When the gas-phase abstraction Cu(P(CH3)3)Cp + Cl → Cu(P(CH2)(CH3)2)Cp + HCl is calculated with ωB97X-D3(BJ), the q_Hirshfeld(Cu) in product 1 is 0.28 e, the new Cl–H bond length in the second product is 1.28 Å, the Mayer bond order between the newly bonded Cl and H atoms in the second product is 0.99 and the Hirshfeld charge at the Cl center of the second product is -0.13 e.